crystal	system	functional	remark	result
fully H-covered Si(111) (one terminal H per top Si)	Cl atom (in Cl3Hf; bonded to Hf; one of 3 alike) of the adsorbed product of the step Si-H* + HfCl4 → Si-HfCl3* + HCl, 0.87 nm⁻² coverage	r2SCAN+rVV10	the product may have lower forms	d_Cl-Hf 2.30 Å; height relative to the topmost heavy atom of the surface before adsorption 3.4 Å
amorphous SiO2 with 4.1 OH per nm²	Cl atom (in Cl2Hf; bonded to Hf; one of 2 alike) of the adsorbed product of the step O-H* + O-HfCl3* → (O)2HfCl2* + HCl (earlier: HfCl4 binds at O-H and loses Cl as HCl), coverage 0.69 per nm²	r2SCAN+rVV10	one small patch, and a learned potential made the glass; the surface is metastable, as it has a lower form; the product may have lower forms	d_Cl-Hf 2.32 Å; height relative to the topmost heavy atom of the surface before adsorption 2.6 Å
AlN(0001) with H2O adsorbed on a quarter of the first-layer Al atoms and OH on all the others	Cl atom (in Cl3Hf; bonded to Hf; accepting an H bond from O; one of 3 alike) of reacted HfCl4 (split into Cl3Hf (on O) and Cl (with no bond to the surface)), 1.00 nm⁻² coverage	r2SCAN+rVV10	the slab has an unscreened polarization field; the surface is metastable, as it has a lower form; other products may be lower	d_Cl-Hf 2.40 Å; H···A hydrogen-bond length (accepted from O) 2.16 Å; height relative to the topmost heavy atom of the surface before adsorption 2.6 Å
uncovered (0001) face of cobalt	Cl atom (bonded to Hf, and to 2 Co of the surface; one of 2 alike) of intact adsorbed HfCl4, 1.19 nm⁻² coverage	r2SCAN+rVV10	-	d_Cl-Hf 2.50 Å; shortest Cl–Co bond length to the surface 2.57 Å; d_max(Cl–Co) to the surface 2.58 Å; height relative to the topmost heavy atom of the surface before adsorption 2.3 Å
clean (10-10) surface of β-Si3N4	Cl atom (in Cl2Hf; bonded to Hf) of reacted HfCl4 (split into Cl2Hf (on N and Si) and 2 × Cl (on Si)), 0.76 nm⁻² coverage	r2SCAN+rVV10	other products may be lower	d_Cl-Hf 2.32 Å; height relative to the topmost heavy atom of the surface before adsorption 3.3 Å
fluorinated (001) surface of monoclinic HfO2 with a bridging F coverage of 7.6 nm⁻²	Cl atom (bonded to Hf; one of 2 alike) of intact adsorbed HfCl4, 0.95 nm⁻² coverage	r2SCAN+rVV10	one of several forms of this termination; the surface is metastable, as it has a lower form	d_Cl-Hf 2.33 Å; height relative to the topmost heavy atom of the surface before adsorption 3.1 Å
bare InP(110)	Cl atom (bonded to Hf; one of 2 alike) of intact adsorbed HfCl4, coverage 0.68 per nm²	r2SCAN+rVV10	-	d_Cl-Hf 2.35 Å; height relative to the topmost heavy atom of the surface before adsorption 2.9 Å
uncovered (0001) face of ruthenium	Cl atom (in C10H10ClHf; bonded to Hf, and to Ru of the surface) of reacted HfCp2Cl2 (split into C10H10ClHf (on Ru) and Cl (on Ru)), 0.99 nm⁻² coverage	r2SCAN+rVV10	other products may be lower	d_Cl-Hf 2.51 Å; Cl–Ru bond length to the surface 2.46 Å; height relative to the topmost heavy atom of the surface before adsorption 2.4 Å
hydroxylated MgO(111), with 13.1 bridging OH per nm²	Cl atom (in Cl3Hf; bonded to Hf; accepting an H bond from O; one of 3 alike) of the adsorbed product of the step O-H* + HfCl4 → O-HfCl3* + HCl, coverage 1.09 per nm²	r2SCAN+rVV10	the product may have lower forms	d_Cl-Hf 2.41 Å; H···A hydrogen-bond length (accepted from O) 2.24 Å; height relative to the topmost heavy atom of the surface before adsorption 2.9 Å
bare (100) face of TiN	Cl atom (in Cl2Hf; bonded to Hf, and to Ti of the surface; one of 2 alike) of the adsorbed product of the step HfCl3* → HfCl2* + Cl* (earlier: HfCl4 dissociates at its bond to Cl), 0.86 nm⁻² coverage	r2SCAN+rVV10	the product may have lower forms	d_Cl-Hf 2.40 Å; Cl–Ti bond length to the surface 2.65 Å; height relative to the topmost heavy atom of the surface before adsorption 2.6 Å
bare W(110)	Cl atom (in Cl3Hf; bonded to Hf) of the adsorbed product of the step HfCl4 → HfCl3* + Cl*, coverage 0.88 per nm²	r2SCAN+rVV10	the product may have lower forms	d_Cl-Hf 2.34 Å; height relative to the topmost heavy atom of the surface before adsorption 4.1 Å
bare cubic TaN(100), distorted	Cl atom (bonded to Hf, and to Ta of the surface; one of 4 alike) of intact adsorbed HfCl4, coverage 0.65 per nm²	r2SCAN+rVV10	the thin slab distorts; the surface is metastable, as it has a lower form	d_Cl-Hf 2.51 Å; Cl–Ta bond length to the surface 2.58 Å; height relative to the topmost heavy atom of the surface before adsorption 1.9 Å
bare (111) face of Cu2O	Cl atom (in Cl3Hf; bonded to Hf, and to Cu of the surface; one of 2 alike) of the adsorbed product of the step HfCl4 → HfCl3* + Cl*, 0.81 nm⁻² coverage	r2SCAN+rVV10	another termination may be more stable; the surface is metastable, as it has a lower form; the product may have lower forms	d_Cl-Hf 2.59 Å; Cl–Cu bond length to the surface 2.14 Å; height relative to the topmost heavy atom of the surface before adsorption 1.5 Å
amorphous Al2O3 with a surface OH density of 7.2 nm⁻²	Cl atom (in Cl3Hf; bonded to Hf, and to Al of the surface) of the adsorbed product of the step O-H* + HfCl4 → O-HfCl3* + HCl, 0.90 nm⁻² coverage	r2SCAN+rVV10	one small patch, and a learned potential made the glass; the surface is metastable, as it has a lower form; the product may have lower forms	d_Cl-Hf 2.63 Å; Cl–Al bond length to the surface 2.36 Å; height relative to the topmost heavy atom of the surface before adsorption 0.3 Å
bare Rh(111)	Cl atom (bonded to Hf) of intact adsorbed HfCl4, coverage 1.01 per nm²	r2SCAN+rVV10	-	d_Cl-Hf 2.34 Å; height relative to the topmost heavy atom of the surface before adsorption 3.8 Å
clean In2O3(111) (bixbyite, space group Ia-3)	Cl atom (in Cl3Hf; bonded to Hf, and to In of the surface) of the adsorbed product of the step HfCl4 → HfCl3* + Cl*, 0.56 nm⁻² coverage	r2SCAN+rVV10	the product may have lower forms	d_Cl-Hf 2.64 Å; Cl–In bond length to the surface 2.63 Å; height relative to the topmost heavy atom of the surface before adsorption 1.5 Å
hydroxylated monoclinic ZrO2(-111), with 4.5 bridging OH per nm²	Cl atom (in Cl2HHfO; bonded to Hf, and to Zr of the surface) of the adsorbed product of the step O-HfCl3* + H2O → O-HfCl2(OH)* + HCl (earlier: HfCl4 binds at O-H and loses Cl as HCl), coverage 0.75 per nm²	r2SCAN+rVV10	the product may have lower forms	d_Cl-Hf 2.51 Å; Cl–Zr bond length to the surface 2.86 Å; height relative to the topmost heavy atom of the surface before adsorption 1.2 Å
Ge(100)-p(2×2) (clean, buckled dimers)	Cl atom (bonded to Hf, and to Ge of the surface) of intact adsorbed HfCl4, 0.78 nm⁻² coverage	r2SCAN+rVV10	-	d_Cl-Hf 2.48 Å; Cl–Ge bond length to the surface 2.52 Å; height relative to the topmost heavy atom of the surface before adsorption 1.7 Å